Computed values

MACE-MPA-0 (machine-learned potential) gives ordered In₀.₅Ga₀.₅AlSe₃ (space group R3) a bulk modulus of 59 GPa.
PET-OMat-S (machine-learned potential) predicts that Co3PdSi4 (space group R3) has a bulk modulus of 199 GPa.
PET-MAD-S 1.6 (machine-learned potential) gives CGeSi₄ (space group Imm2) a bulk modulus of 111 GPa.
GGA-PBE predicts that fcc rhodium metal has a bulk modulus of 259 GPa. In experiments on Rh (Fm-3m), the bulk modulus is 280 GPa (fcc, 298 K, annealed).
PET-OMat-S (machine-learned potential) predicts that BaSnPCl (space group R3m) has a bulk modulus of 12 GPa.
GFN1-xTB (tight binding) predicts that omega-phase titanium has a bulk modulus of 145 GPa. When Ti (P6/mmm) is measured, the bulk modulus is 138 GPa (ω).
PET-MAD-S 1.6 (machine-learned potential) predicts that ClLaS₄Sc₂ (space group P4/mmm) has a bulk modulus of 56 GPa.
vdW-DF-cx predicts that Te (space group Pm-3m) has a bulk modulus of 54 GPa. When Te (P3121) is measured, the bulk modulus is 23 GPa (298 K, isothermal).
MACE-MPA-0 (machine-learned potential) gives MoN₂Nb (space group P-3m1) a bulk modulus of 384 GPa.
EAM (force field) predicts that Al₂CuNi (space group Cmmm) has a bulk modulus of 83 GPa.
SevenNet-l3i5 (machine-learned potential) gives α-quartz silicon dioxide a bulk modulus of 31 GPa. As measured, it has a bulk modulus of 38 GPa (trigonal, polycrystal, 293 K).
LDA gives ordered In₀.₅Ga₀.₅P₀.₅As₀.₅ (space group Pmm2) a bulk modulus of 72 GPa.